Simulation summary

compound	symmetry	method	cell volume per atom [Å^3/atom]
TiNb2S4	Pnnm	GGA-PBEsol	17